* the gas-phase silylation Rh(acac)(cod) + SiH2Cl2 → Rh(SiHCl2)(cod) + Hacac, Hacac: acetylacetone (enol), acac: acetylacetonate, cod: 1,5-cyclooctadiene: transition-state theory with Eckart tunneling on ωB97M-V//ωB97X-D3(BJ) (remark: not checked against measurements) log10 P_rxn (per collision, T = 100 °C, high-pressure limit) -15.1, log10 P_rxn (per collision, T = 200 °C, high-pressure limit) -13.1, log10 P_rxn (per collision, T = 300 °C, high-pressure limit) -11.7, log10 P_rxn (per collision, T = 400 °C, high-pressure limit) -10.7
* the gas-phase protolysis Ta((CH3)3CN)(N(CH3)2)3 + CH3CH(CH3)OH → Ta(CH3CH(CH3)O)((CH3)3CN)(N(CH3)2)2 + HN(CH3)2: transition-state theory with Eckart tunneling on ωB97M-V//ωB97X-D3(BJ) (remark: this method missed its lab check on rates; overstated, as the saddle lies below the reactants) log10 P_rxn (per collision, T = 100 °C, high-pressure limit) -2.8, log10 P_rxn (per collision, T = 200 °C, high-pressure limit) -3.7, log10 P_rxn (per collision, T = 300 °C, high-pressure limit) -4.3, log10 P_rxn (per collision, T = 400 °C, high-pressure limit) -4.6